First-principles data

gas-phase reaction BH2Et → BH2 + Et | a collision-limit estimate on CCSD(T)//PBE0-D3(BJ) (remark: not checked against measurements) | log10(k∞,max/s⁻¹) at 200 °C -27.7 | log10(k∞,max/s⁻¹) at 300 °C -19.5 | log10(k∞,max/s⁻¹) at 400 °C -13.8
gas-phase reaction MoOCl4 → MoOCl3 + Cl | a collision-limit estimate on PBE0-D3(BJ) (remark: not checked against measurements) | log10(k∞,max/s⁻¹) at 200 °C -4.1 | log10(k∞,max/s⁻¹) at 300 °C -0.3 | log10(k∞,max/s⁻¹) at 400 °C 2.4
gas-phase reaction SnH3Ph → SnH3 + Ph | a collision-limit estimate on r2SCAN-D4//PBE0-D3(BJ) (remark: not checked against measurements) | log10(k∞,max/s⁻¹) at 200 °C -14.7 | log10(k∞,max/s⁻¹) at 300 °C -9.1 | log10(k∞,max/s⁻¹) at 400 °C -5.2
gas-phase reaction Rh(iPr-amd)(cod) → Rh(iPr-amd) + cod, cod: 1,5-cyclooctadiene, iPr-amd: N,N'-diisopropylacetamidinato | a collision-limit estimate on r2SCAN-D4//PBE0-D3(BJ) (remark: not checked against measurements; the functionals disagree widely; a ground state's spin is unsure) | log10(k∞,max/s⁻¹) at 200 °C -21.4 | log10(k∞,max/s⁻¹) at 300 °C -14.0 | log10(k∞,max/s⁻¹) at 400 °C -8.8
gas-phase reaction TaPhF4 → TaF4 + Ph | a collision-limit estimate on r2SCAN-D4//PBE0-D3(BJ) (remark: not checked against measurements) | log10(k∞,max/s⁻¹) at 200 °C -15.6 | log10(k∞,max/s⁻¹) at 300 °C -9.4 | log10(k∞,max/s⁻¹) at 400 °C -5.1
gas-phase reaction Li(dmap) → Li + dmap, dmap: 1-dimethylamino-2-propoxo | a collision-limit estimate on CCSD(T)//PBE0-D3(BJ) (remark: not checked against measurements) | log10(k∞,max/s⁻¹) at 200 °C -30.3 | log10(k∞,max/s⁻¹) at 300 °C -22.1 | log10(k∞,max/s⁻¹) at 400 °C -16.3
gas-phase reaction Sn(iPr)(NMe2)3 → Sn(NMe2)3 + iPr | a collision-limit estimate on CCSD(T)//PBE0-D3(BJ) (remark: not checked against measurements) | log10(k∞,max/s⁻¹) at 200 °C -6.1 | log10(k∞,max/s⁻¹) at 300 °C -1.5 | log10(k∞,max/s⁻¹) at 400 °C 1.8
gas-phase reaction Ru(CO)4(NMe3) → Ru(CO)3(NMe3) + CO | a collision-limit estimate on PBE0-D3(BJ) (remark: not checked against measurements) | log10(k∞,max/s⁻¹) at 200 °C 5.0 | log10(k∞,max/s⁻¹) at 300 °C 7.4 | log10(k∞,max/s⁻¹) at 400 °C 9.0
gas-phase reaction W(C6H6)(CO)3 → W(CO)3 + C6H6 | a collision-limit estimate on ωB97M-V//PBE0-D3(BJ) (remark: not checked against measurements) | log10(k∞,max/s⁻¹) at 200 °C -17.9 | log10(k∞,max/s⁻¹) at 300 °C -11.5 | log10(k∞,max/s⁻¹) at 400 °C -7.0
gas-phase reaction [InMe2(OtBu)]2 → 2 InMe2(OtBu) | a collision-limit estimate on ωB97M(2)//PBE0-D3(BJ) (remark: not checked against measurements) | log10(k∞,max/s⁻¹) at 200 °C -3.3 | log10(k∞,max/s⁻¹) at 300 °C 0.9 | log10(k∞,max/s⁻¹) at 400 °C 3.8
gas-phase reaction ZrCp2Et2 → ZrCp2Et + Et | a collision-limit estimate on ωB97M-V//PBE0-D3(BJ) (remark: not checked against measurements) | log10(k∞,max/s⁻¹) at 200 °C -4.4 | log10(k∞,max/s⁻¹) at 300 °C -0.1 | log10(k∞,max/s⁻¹) at 400 °C 2.9
the gas-phase reaction Zr(vinyl)(OMe)3 → Zr(OMe)3 + vinyl | a collision-limit estimate on PBE0-D3(BJ) (remark: not checked against measurements) | log10(k∞,max/s⁻¹) at 200 °C -16.1 | log10(k∞,max/s⁻¹) at 300 °C -9.9 | log10(k∞,max/s⁻¹) at 400 °C -5.5
gas-phase reaction AsH2(SiMe3) → AsH2 + SiMe3 | a collision-limit estimate on PBE0-D3(BJ) (remark: not checked against measurements) | log10(k∞,max/s⁻¹) at 200 °C -13.1 | log10(k∞,max/s⁻¹) at 300 °C -7.7 | log10(k∞,max/s⁻¹) at 400 °C -4.0
gas-phase reaction Ag(hfac)(CO) → Ag(hfac) + CO, hfac: hexafluoroacetylacetonato | a collision-limit estimate on ωB97M(2)//PBE0-D3(BJ) (remark: not checked against measurements) | log10(k∞,max/s⁻¹) at 200 °C 6.7 | log10(k∞,max/s⁻¹) at 300 °C 8.5 | log10(k∞,max/s⁻¹) at 400 °C 9.9
gas-phase reaction MoF2Cl3 → MoF2Cl2 + Cl | a collision-limit estimate on ωB97M(2)//PBE0-D3(BJ) (remark: not checked against measurements) | log10(k∞,max/s⁻¹) at 200 °C -7.7 | log10(k∞,max/s⁻¹) at 300 °C -3.3 | log10(k∞,max/s⁻¹) at 400 °C -0.3
gas-phase reaction RhCp(CO)(SMe2) → RhCp(SMe2) + CO | a collision-limit estimate on ωB97M-V//PBE0-D3(BJ) (remark: not checked against measurements; unsure, as CCSD(T) disagrees; a ground state's spin is unsure) | log10(k∞,max/s⁻¹) at 200 °C -3.9 | log10(k∞,max/s⁻¹) at 300 °C 0.1 | log10(k∞,max/s⁻¹) at 400 °C 3.0